Computed values

At the PET-OMAD-S (machine-learned potential) level, cubic SrB6 (Pm-3m) (ε_[110] = -2.4%, uniaxial) shows a lowest optical phonon at the zone centre (negative if imaginary) of 172.6 cm⁻¹. At the DFT (PBEsol) level, orthorhombic YSc2In2N5 (Imm2) shows a lowest optical phonon at the zone centre (negative if imaginary) of 100.5 cm⁻¹. At the r2SCAN meta-GGA level, CuPt-ordered Ga0.5Al0.5As (under 1 GPa pressure) shows a lowest optical phonon at the zone centre (negative if imaginary) of 67.28 cm⁻¹. According to DFT-LDA, tetragonal NaZnAs (P4/nmm) (biaxial ε_∥ = +1.5%, (001) plane) has a lowest optical phonon at the zone centre (negative if imaginary) of 66.88 cm⁻¹. At the PET-OMAD-S+D3(BJ) (machine-learned potential) level, monoclinic ZrSi7C8 (Pm) shows a lowest optical phonon at the zone centre (negative if imaginary) of 109.0 cm⁻¹. According to PET-MAD-S 1.6 (machine-learned potential), Th3Al2 (P4/mbm) (+3% biaxial strain in the (001) plane) has a lowest optical phonon at the zone centre (negative if imaginary) of 45.16 cm⁻¹. At the PET-OMat-S+D3(BJ) (machine-learned potential) level, rhombohedral BiSbSTe2 (R3m) shows a lowest optical phonon at the zone centre (negative if imaginary) of 41.72 cm⁻¹. According to DFT (PBE), tetragonal ScAsO4 (I-4) has a lowest optical phonon at the zone centre (negative if imaginary) of 64.33 cm⁻¹. At the PET-MAD-S 1.6 (machine-learned potential) level, MgGeN2 (R-3m) shows a lowest optical phonon at the zone centre (negative if imaginary) of 224.2 cm⁻¹. According to rigid-ion Morse (force field), tetragonal Zr2TiSiO8 (I-4m2) has a lowest optical phonon at the zone centre (negative if imaginary) of 99.72 cm⁻¹. At the PET-MAD-S 1.6 (machine-learned potential) level, hexagonal Zr7Nb2 (P-6m2) shows a lowest optical phonon at the zone centre (negative if imaginary) of 55.36 cm⁻¹. According to DFT (PBEsol), cubic ordered Sr0.5Ca0.5NbO3 (Fm-3m) has a lowest optical phonon at the zone centre (negative if imaginary) of -153.2 cm⁻¹. At the revPBE+D3(BJ) level, tetragonal SiS2 (I-42d) ((001) plane strained biaxially by +1.6%, remaining dimensions unchanged) (remark: doubtful: it relaxed to a cell whose proportions differ from the given one's by over 8%) shows a lowest optical phonon at the zone centre (negative if imaginary) of 137.3 cm⁻¹. According to DFT-LDA, tetragonal ordered W0.5Mo0.5O3 (P4/mmm) has a lowest optical phonon at the zone centre (negative if imaginary) of -308.1 cm⁻¹. According to CHGNet 0.3.0+D3(BJ) (machine-learned potential), tetragonal CsKMnF4 (I4mm) has a lowest optical phonon at the zone centre (negative if imaginary) of 53.16 cm⁻¹. At the DFT (PBEsol) level, orthorhombic ordered Ge0.5Si0.5O2 (Cmmm) (+2.4% axial strain along [001] at fixed cross-section) shows a lowest optical phonon at the zone centre (negative if imaginary) of 194.5 cm⁻¹ and a mean electronic relative permittivity of 4.002. At the PET-OMat-S (machine-learned potential) level, fluorite-type PtSn2 (Fm-3m) ((001) plane strained biaxially by -2.4%, remaining dimensions unchanged) shows a lowest optical phonon at the zone centre (negative if imaginary) of 128.1 cm⁻¹. At the MACE-MPA-0 (machine-learned potential) level, K2TaVO6 (P4/mmm) (on the lattice of K2TaNbO6) shows a lowest optical phonon at the zone centre (negative if imaginary) of -487.8 cm⁻¹. At the DFT (PBEsol) level, trigonal ordered Ge0.625Si0.375 (P3m1) (ε_[11-20] = -2.4%, uniaxial) shows a lowest optical phonon at the zone centre (negative if imaginary) of 51.01 cm⁻¹. According to DFT (PBEsol), rhombohedral ordered In0.5Al0.5P0.5As0.5 (R3m) has a lowest optical phonon at the zone centre (negative if imaginary) of 66.09 cm⁻¹. At the AM05 level, B2 CoAl (Pm-3m) (biaxial ε_∥ = +1%, (110) plane) shows a lowest optical phonon at the zone centre (negative if imaginary) of 326.3 cm⁻¹. According to WC, cubic Al3Sn (Pm-3n) has a lowest optical phonon at the zone centre (negative if imaginary) of -43.48 cm⁻¹. According to MACE-MPA-0 (machine-learned potential), orthorhombic NbW3Si8 (Cmmm) has a lowest optical phonon at the zone centre (negative if imaginary) of 113.1 cm⁻¹. At the DFT (PBE) level, rhombohedral ordered CdSe0.5Te0.5 (R3m) shows a lowest optical phonon at the zone centre (negative if imaginary) of 32.04 cm⁻¹.